Computed values

With RPBE, we obtain for interstitial O at the (10 -9 -1 7)/(5 -11 6 7) asymmetric grain boundary (22°) of hcp Ru (site ranked 40 of 136 from the most stable by a learned potential, 0.84 solute atoms per nm²) (remark: not checked against measurements) a segregation energy from its most stable site in bulk Ru (negative if bound) of -1.62 eV.